ferroelectric orthorhombic hafnium oxide, F(O)-Sr(Hf) associate by HSE06 (remark: the host may rearrange around F_O–Sr_Hf(+1)) -> metastable E(+1/0) - E_VBM 1.25 eV, metastable E_CBM - E(+1/0) 4.84 eV